DFT results

## HfNi2Ru4Zn (Amm2, No. 38), -2.25% biaxial strain in the (001) plane, other dimensions held
r2SCAN+rVV10 results
density of states within about 0.2 eV of the Fermi level: 0.838 states/eV per atom
energy relative to the unstrained cell: 24.44 meV/atom
mean in-plane stress, positive in tension: -13.63 GPa

## WTiSi3C5 (P3m1, No. 156)
PET-OMat-S (machine-learned potential) results
lowest optical phonon at the zone centre (negative if imaginary): 65.28 cm⁻¹

## ZrRuFeAl (F-43m, No. 216)
DFT-PBEsol results
energy of formation: -0.49 eV per atom

## PtRe2Se2Te4 (P-6m2, No. 187)
mBEEF results
net moment: 0.10 μB per atom

## AlN (R3m)
DFT-HSE06 results
computed band gap: 5.13 eV
expt.: AlN (2H, P63mc): band gap = 6.2 eV (direct)

## C6H8Cl2N2Pt (P2/c, No. 13)
r2SCAN+rVV10 results
remark: doubtful
hole mass (harmonic mean over directions): 0.675 m_e

## MnNi7 (Fm-3m, No. 225), at 8 GPa
HSEsol results
density of states within about 0.2 eV of the Fermi level: 0.419 states/eV per atom
spin polarisation near the Fermi level: -47.87 %
largest spin moment on one atom: 3.796 μB

## sodium hexafluoroiridate(IV) (P-31m, No. 162)
DFT-HSE06 results
net moment: 0.11 μB per atom

## Hf2FeCo6 (C2/m)
mBEEF results
density of states within about 0.2 eV of the Fermi level: 0.740 states/eV per atom
spin polarisation near the Fermi level: -40.96 %
largest spin moment on one atom: 2.364 μB

## Fe6InSb (P4/mmm, No. 123), +2.4% biaxial strain in the (001) plane
DFT-PBEsol results
lattice constant a: 3.830 Å
lattice constant c: 7.238 Å
density: 8.941 g/cm³
mean distance to the nearest neighbour: 2.632 Å
shortest distance from Fe to its first shell of neighbours: 2.629 Å
longest distance from Fe to its first shell of neighbours: 2.708 Å

## 2H-CuAlO2 (P63/mmc), +1.6% uniaxial strain along [11-20]
DFT-r2SCAN results
energy relative to the unstrained cell: 2.117 meV/atom
uniaxial stress, positive in tension: 4.475 GPa

## NaBe4As3 (P4/mmm, No. 123)
DFT-PBEsol results
remark: without LO-TO splitting
top optical phonon: 560 cm⁻¹